Computed values

formula	symmetry	method	excess enthalpy over a mechanical mixture of Fm-3m Rb$_2$O and Fm-3m Cs$_2$O [meV/atom]
RbCsO	F-43m	GGA-PBEsol	5.927